a single Co adatom on Mo(110) under 3% of biaxial tension by r²SCAN+rVV10 (remark: functionals disagree on its spin) => distance to the closest Mo atom at the transition state for the easiest surface hop 2.38 Å, height above the topmost atom of the clean surface at the saddle point of the lowest-barrier hop 1.85 Å, q_Bader at the saddle point of the easiest hop -0.22 e, absolute Hirshfeld spin moment of the adatom at the saddle point of the easiest hop 1.99 Bohr magnetons